Simulation summary

crystal & space group & system & theory & remark & result \\
\hline
Re2 S3 Te1 & Imm2 & - & optB88-vdW & - & electronic density of states near the Fermi level (within about 0.4 eV) 0.502 states/eV per atom \\
Ni3 Pt1 Si4 Ti4 & Pm & - & r2SCAN+rVV10 & - & electronic density of states near the Fermi level (within about 0.4 eV) 0.455 states/eV per atom \\
rhombohedral bismuth & R-3m & - & PBEsol & - & electronic density of states near the Fermi level (within about 0.4 eV) 0.223 states/eV per atom \\
Si3 Ti1 V4 & I4/mcm & -1.5% equibiaxial strain in (001) & PBE & doubtful: the average over energy may be far from the value at the Fermi level itself, and can even change the other way & electronic density of states near the Fermi level (within about 0.4 eV) 0.861 states/eV per atom \\
lacunar spinel Mo4AlS8 & F-43m & at 1.5 GPa & AM05 & - & electronic density of states near the Fermi level (within about 0.4 eV) 0.522 states/eV per atom \\
C2 Nb1 Ta1 & P-6 & - & WC & - & electronic density of states near the Fermi level (within about 0.4 eV) 0.540 states/eV per atom \\
Hf1 N4 Nb1 Ta2 & P-6m2 & P-6m2 ordered phase, 20% dissimilar pairs & PBE & - & electronic density of states near the Fermi level (within about 0.4 eV) 0.254 states/eV per atom; energy measured from that of the P3m1 ordering with an unlike-pair fraction of 20% 2.981 meV per atom \\
As4 Hf1 Zr1 & Pmn21 & - & LDA & - & electronic density of states near the Fermi level (within about 0.4 eV) 0.170 states/eV per atom \\
Pd1 Se1 Te1 & P21/c & +1.6% [001] uniaxial strain, lateral dimensions fixed & LDA & - & electronic density of states near the Fermi level (within about 0.4 eV) 0.570 states/eV per atom \\
bcc tin & - & at 0.5 GPa & MS2 & - & electronic density of states near the Fermi level (within about 0.4 eV) 0.548 states/eV per atom \\
Mo1 S1 Te1 & F-43m & in the SnSTe lattice & PBE+SOC & doubtful & electronic density of states near the Fermi level (within about 0.4 eV) 0.801 states/eV per atom \\
Re1 S1 Se1 & P3m1 & - & PBE+D3(BJ) & - & electronic density of states near the Fermi level (within about 0.4 eV) 0.685 states/eV per atom; Voigt–Reuss–Hill shear modulus 35.01 GPa; Hill Young's modulus EH 84.91 GPa; second-order elastic constant C11 128.5 GPa; second-order elastic constant C12 1.98 GPa; second-order elastic constant C13 29.60 GPa \\